DFT results

- amorphous InGaZnO4, O atom (bonded to 1 In, 1 Ga and 2 Zn; 3.94 Å from the defect) at an O vacancy holding one H (charge -1; as H on metal; the missing O was bonded to 1 In, 2 Ga and 1 Zn; nearest metals Ga at 2.0 Å, Zn at 2.0 Å, Ga at 2.2 Å, In at 2.4 Å and Zn at 3.3 Å): LAK on r2SCAN geometries (remark: such values missed their lab check; a learned potential made the glass; it may ionize in a larger cell; metals trap two of the electrons, and in HSE06 such forms are almost never as stable as charge +1) quadrupole coupling C_Q of ¹⁷O -1.87 MHz